First-principles data

Al(hfac)(CH3)2 adsorbed on Cu(111) (hfac: hexafluoroacetylacetonate) was studied in rev-vdW-DF2, where its max. Al-C bond length (adsorbate) equals 1.96 Å, its Al–O bond distance in the adsorbate equals 1.88 Å, its O–C bond distance in the adsorbate equals 1.27 Å, its longest carbon-carbon bond length in the adsorbate equals 1.54 Å and its C–F bond distance in the adsorbate equals 1.35 Å.